Simulation summary

GGA-PBEsol run on hydroxylated α-Al2O3(0001), with 15.3 bridging OH per nm², band of the umbrella of CH3 bonded to Si (3 modes per cell) at the reacting site before the step O-SiMe3* + AlMe3 → O-AlMe2* + SiMe4 (earlier: SiMe3(NMe2) binds at O-H and loses NMe2 as HNMe2), 1.4 nm² cell (remark: not checked against measurements) finished: per-cell infrared absorption intensity for light polarized normal to the surface = 34 km/mol
r2SCAN+rVV10 run on CHF₃ on the fully Si–Cl terminated Si(111) surface, non-dissociative adsorption, θ = 0.87 nm⁻² finished: nearest nonbonded approach of adsorbate H to surface Cl = 2.89 angstrom, largest change in carbon-fluorine bond length on adsorption = 0.002 angstrom, largest change in carbon-hydrogen bond length on adsorption = 0.000 angstrom
PBE0-D3(BJ) on r2SCAN+rVV10 geometries run on La₂O₃ with an amorphous structure, reaction La-O + H2 → La-H + H-O of one molecule with one La-O bond, one typical bond, r = 2.41 Å, θ(La–O–La) = 104°/122° to it, nearest neighbors of attacked La: 7 O, of leaving O: 3 La (remark: a learned potential made the glass) finished: calculated Γ-point band gap of the cell before the molecule is introduced = 5.51 eV, calculated Eg(Γ) of the cell in the reactant complex = 5.49 eV
r2SCAN + T-matrix and Boltzmann transport run on monoclinic Ga₂O₃, P interstitial defect (Pᵢ), q = +5, defect density 1×10²⁰ cm⁻³, RTA at 300 K, without phonon-carrier scattering (remark: this method missed its lab check on dopants that give free carriers; the defect's scattering is probably a little low; rough, as a distortion around the defect is nearly unstable) finished: phonon frequency at 50% cumulative lattice thermal conductivity = 2.1 THz, phonon mean free path ℓ at which the normalised accumulated κ is 50% = 26 nm
optB88-vdW//rev-vdW-DF2 run on surface step Mo(C₆H₆)(CO)₃* → Mo(cyclo[CCHCHCHCHCH])(CO)₃* + H* on an Mo(110) surface pre-dosed with 9.1 CO per nm², periodic surface cell of 1.75 square nanometres (remark: the same calculation in rev-vdW-DF2 missed its lab check on clean surfaces' barriers; the barrier may be too high, as the path starts above the reactants' lowest state) finished: Ea from the adsorbed reactant = 2.98 eV
harmonic transition-state theory on r2SCAN+rVV10//rev-vdW-DF2 run on the reaction SiH2Cl2* → SiH2Cl* + Cl* on Co/Si-terminated CoSi(100) precovered with 3.2 Me-amd per nm², 1.56 nm² cell, Me-amd: N,N'-dimethylacetamidinate (remark: the same calculation in rev-vdW-DF2 missed its lab check on clean surfaces' barriers; the layer has a lower arrangement that the search missed; any barrier to entering the layer is left out; the slab's lower magnetic state isn't used) finished: log10 of the reactive sticking coefficient at 300 °C, neglecting site blocking by the layer = -3.2
PBEsol on HSE06 geometries run on 3C-CSi (No. 216), Mg replacing Si (Mg_{Si}), 3C polytype, charge -1, spin 1/2, about C3v symmetry, nucleus: Si with 4 C at 1.82 to 1.90 Å, 3.78 Å from the atom with the most spin, mean of 6 alike finished: Voronoi atomic spin population ρ = 0.000 electrons
r2SCAN+rVV10 run on AlN(10-10), with one OH on each top Al and one H on each top N, O atom (bonded to Mo; one of 2 alike) of intact adsorbed MoO2Cl2, coverage 1.08 per nm² (remark: the surface is metastable, as it has a lower form) finished: internuclear distance of the oxygen-molybdenum bond = 1.68 angstrom, z coordinate relative to the highest non-hydrogen atom of the slab without adsorbate = 2.8 angstrom
r2SCAN ΔSCF on r2SCAN+rVV10 geometries run on bare Cu2O(111), C atom (in CH3; bonded to 3 H, and to O of the surface) of reacted GaMe3 (split into C2H6Ga (on O) and CH3O (with O from the slab, with no bond to the surface)), coverage 0.81 per nm² (remark: its lab check passed, but had no case like this; another termination may be more stable; the surface is metastable, as it has a lower form; includes a rearrangement of the slab; other products may be lower; less sure, as electrons probably drifted into a level that the hole pulls down) finished: C 1s core ionization energy (relative to the vacuum level of the surface with no adsorbate, calibrated using one experimental peak) = 291.11 eV
LAK on r2SCAN geometries run on amorphous In-Ga mixed oxide with a molar In-to-Ga ratio of 2:1, O atom (bonded to 3 In and 1 Ga; 2.85 Å from the defect) at an O vacancy holding one H (charge +1; as H on metal; the missing O was bonded to 1 In and 2 Ga; nearest metals Ga at 1.8 Å, Ga at 2.0 Å, In at 2.6 Å, In at 3.3 Å and In at 3.3 Å) (remark: such values missed their lab check; a learned potential made the glass) finished: ¹⁷O quadrupolar coupling constant C_Q = 2.09 MHz
transition-state theory with Eckart tunneling on PW6B95-D3(BJ)//ωB97X-D3(BJ) run on bimolecular gas-phase abstraction step F + Ga(CH₃)₃ → Ga(CH₂)(CH₃)₂ + HF (remark: in ωB97M-V at 300 °C it's limited by collisions, so only an upper bound; overstated, as the saddle lies below the reactants; the pair may be trapped as a complex) finished: log10 k_HPL at 100 °C (k in cm³/molecule/s) = -9.3, log10 k_HPL at 200 °C (k in cm³/molecule/s) = -9.2, log10 k_HPL at 300 °C (k in cm³/molecule/s) = -9.2, log10 k_HPL at 400 °C (k in cm³/molecule/s) = -9.1
r2SCAN+rVV10 run on bare monoclinic HfO2(001), etch step *HfF3 + HF(g) → *HfF3-F + H (on 1 OH), where F is shared with Hf (HF splitting its H-F bond; once the site has reacted with 3 HF), 1.06 nm² cell (remark: the surface is metastable, as it has a lower form) finished: zero-point correction to the adsorption energy before reaction = 0.08 eV, ZPE correction to the reaction energy (separated reactants → product) = 0.14 eV
HSE run on monoclinic ZrO2 (P21/c), Nb on Zr's site next to interstitial F, charge -1, spin 1/2, about C1 symmetry, nucleus: O with 3 Zr at 2.16 to 2.24 Å and 1 Nb at 2.24 Å, 2.24 Å from the atom with the most spin finished: principal component of A(¹⁷O) with the smallest absolute value = -0.20 MHz, ¹⁷O principal hyperfine coupling constant (middle by magnitude) = 0.92 MHz, ¹⁷O A-tensor eigenvalue of largest magnitude = -9.01 MHz, core-polarization contribution to the ¹⁷O isotropic hyperfine coupling constant = 1.29 MHz
GGA-PBEsol run on W diffusion along the coincidence interface of Ru(0001) with Ta-terminated WC-type TaN(0001), matched at 16:13 surface cells, rotated by 13.9°, TaN strained by 2.2% and 2.2% (remark: the same calculation in r2SCAN missed its lab check; an idealized interface; metastable, as the host can rebuild around the defect) finished: Em(W_Ru–V_Ru) along [21̄1̄0] = 2.93 eV, Em(W_Ru–V_Ru) along [011̄0] = 2.93 eV
r2SCAN on HSE06 geometries run on HfSiO4 (I41/amd), Ni on Hf's site, charge -1, spin 3/2, about Cs symmetry, nucleus: Ni with 6 O at 1.99 to 2.13 Å, part of the defect and with the most spin (remark: not checked against measurements) finished: nuclear quadrupole coupling constant e²qQ/h of ⁶¹Ni = -60.0 MHz
r2SCAN+rVV10 run on short-circuited Pt(111)/wurtzite Al₀.₆₇Sc₀.₃₃N(0001)/Pt(111) capacitor, 8 cation planes thick, ordered alloy with zigzag chains of the rarer cation, fcc Pt strained to fit the film, abrupt single-domain model, with Nb in place of the metal of the electrode's first plane at its top interface, polarized away from the top interface, at the interface that the polarization points toward (remark: not checked against measurements; an electrode reconstructed) finished: 2D density of Al(film)···Pt(electrode) close contacts = 10.9 per nm², minimum Al(film)–Pt(electrode) interatomic distance d_min = 2.50 angstrom, ⟨d⟩ of Al(film)–Pt(electrode) contacts = 2.70 angstrom, 2D density of Sc(film)···Pt(electrode) close contacts = 14.5 per nm², minimum Sc(film)–Pt(electrode) interatomic distance d_min = 2.70 angstrom, ⟨d⟩ of Sc(film)–Pt(electrode) contacts = 3.11 angstrom
optB88-vdW//rev-vdW-DF2 run on RuCl₂(CO)₃* → RuCl(CO)₃* + Cl* over RuSi(110) in the CsCl structure type, Ru/Si-terminated, carrying 16.5 Ru/nm², periodic surface cell of 0.97 square nanometres (remark: the same calculation in rev-vdW-DF2 missed its lab check on clean surfaces' barriers; the program warned about an electronic state; an adsorbed state may be short-lived; it may split as it lands; no saddle, as the path falls straight to the products; further bonds break past the saddle) finished: proposed-path barrier height above the adsorbed initial state = 0.02 eV
r2SCAN + transition-state theory run on interstitial H in amorphous Ga-Zn oxide (Ga:Zn = 1:5), 150-atom sample no. 6 (remark: a learned potential made the glass; the activation energy is too high, to judge by measurements) finished: log D (base 10, D in cm²/s) for the +1 charge state at 100 °C = -18.8
PBEsol on r2SCAN geometries run on ScAl (Pm-3m), Al migration by the vacancy mechanism, self-diffusion, rich limits set by the pure elements or spontaneous vacancies, ignoring other compounds (remark: the same calculation in r2SCAN missed its lab check; the whole cell distorts, so it may depend on the cell's size; an upper bound; diffusion in real samples may be far faster) finished: Sc-rich activation energy for diffusion via equilibrium vacancies = 3.15 eV, Al-rich activation energy for diffusion via equilibrium vacancies = 4.09 eV
B3LYP-D4/C-PCM with 12 explicit outer waters run on [Ti(C₂O₄)₂(OH)(H₂O)]⁻ dissolved in water, octahedral, singlet, ligand bound by 4 carboxyl O; ligand, in any protonation state: oxalate finished: mean length of the Ti–O bonds to the ligand's carboxyl donors = 2.022 angstrom, average Ti–OH bond length = 1.758 angstrom, average Ti–OH₂ bond length = 2.005 angstrom, hydrogen-bond number NHB (donor: solute, acceptor: outer waters) = 3, number of hydrogen bonds donated to the solute by outer-shell water molecules = 7
ωB97M-V/SMD//B3LYP-D4 run on H₃PO₄-mediated Si–O bond scission in the SiO₂ model cluster Si(OH)₂F-OSiH₃ in water, associative pathway, 6 additional explicit waters, etchant concentration 1 mol/L (remark: this method missed its lab check) finished: gas-phase electronic energy term in the Gibbs free energy barrier ΔG‡ at 25 °C = -22.6 kJ mol⁻¹, implicit solvation contribution to the free energy barrier at 25 °C = 9.6 kJ mol⁻¹, ΔZPVE term in ΔG‡ (25 °C) = 13.6 kJ mol⁻¹, thermal enthalpy contribution to the Gibbs free energy of activation at 25 °C = -4.5 kJ mol⁻¹, −TΔS contribution to ΔG‡ at 25 °C = 66.9 kJ mol⁻¹
ωB97M-V/SMD//B3LYP-D4 with no outer waters run on the aqueous equilibrium [TaO(OH)3(H2O)2] + C6H6O3 ⇌ [Ta(C6H5O3)(OH)4] + 2 H2O, ligand, in any protonation state: maltolate (remark: not checked against measurements, and ωB97M-V/SMD's mean absolute error on binding constants is 9.3 log units) finished: decimal logarithm of the equilibrium constant K at 25 °C = 9.4, standard Gibbs free energy of reaction at 25 °C = -53.7 kJ mol⁻¹
ωB97M-V/SMD//B3LYP-D4 run on the aqueous cleavage of the Ga-O bond of Ga(OH)2(H2O)-OSi(OH)3 (a cluster model of a silicate of Ga) by H2O2 (keeping its O-O bond), 3 further explicit waters, etchant at 1 mol/L, a path on which the metal first binds the new group (remark: this method missed its lab check; includes the metal's uptake of water; the metal may hold too few waters; forms with a further bridge, which can be much lower, were left out) finished: G_rel of the reactant complex (RC) at 25 °C, with the infinitely separated reactants set to zero = -8.5 kJ mol⁻¹, Gibbs free energy of the first transition state (Ga-O bond formation) relative to the separated reactants at 25 °C = 10.8 kJ mol⁻¹, ΔG for forming the first intermediate, with the bond unbroken and a new non-water ligand on the metal, from the separate reactants at 25 °C = 2.4 kJ mol⁻¹, free energy at 25 °C of the second activated complex (2 hydrogen transfers) relative to the sum of the individual reactant free energies = 18.1 kJ mol⁻¹, Gibbs energy of the 2nd intermediate with respect to the infinitely separated reactants at 25 °C (bond retained, new group other than water coordinated to the metal) = -0.8 kJ mol⁻¹, G_rel of the 3rd TS (2 H transfers, T = 25 °C, separated reactants as reference) = 30.7 kJ mol⁻¹
r2SCAN with semicore states run on amorphous In-Ga-Zn oxide (In:Ga:Zn = 2:3:1), Zn atom (bonded to 5 O at 1.92 to 2.17 Å), defect-free, quenched sample 5 (remark: such values missed their lab check; a learned potential made the glass) finished: ⁶⁷Zn quadrupolar coupling constant C_Q = -11.2 MHz